{"compound": "slab of Si(100)-(2×1) with each dimer atom capped by one H and 1.7 caps per nm² subsequently exchanged for F", "system": "recoil ejection of SiF from the surface, whole SiF group kicked along the outward surface normal, 3 Si–Si bonds to the surface, group's Si atom 1.51 Å below the topmost atom, 1.18 nm² cell, 0 K", "method": "RPBE on r2SCAN geometries", "remark": "the same calculation in r2SCAN missed its lab check on differences between elements' cohesive energies", "frozen-atom removal energy (to take neutral SiF far away with every atom frozen) [eV]": 5.69}